Simulation summary

compound, space group, case, expt., functional, result
CsYBr3, P63/mmc, -, -, r2SCAN+rVV10, total magnetic moment per atom 0.00 Bohr magnetons per atom
CsKPdPo2, Pmmn, -, -, DFT (r2SCAN), volume 38.3 Å3/atom
CoB2O4, C2/c, kelvin: 600, -, PBEsol+DMFT at 600 K, DMFT average long-lived local moment per Co atom 2.9 Bohr magnetons
monoclinic ReO2, #14, -, "formation enthalpy -432.6 kJ/mol (monoclinic, 298 K)", DFT (r2SCAN), formation energy per atom -1.55 eV atom⁻¹